DFT results

TbZrNiSb4 (Pmm2), element: Ni by PBEsol, harmonic => 1D u_rms (Ni, 298 K, PBEsol) 0.086 Å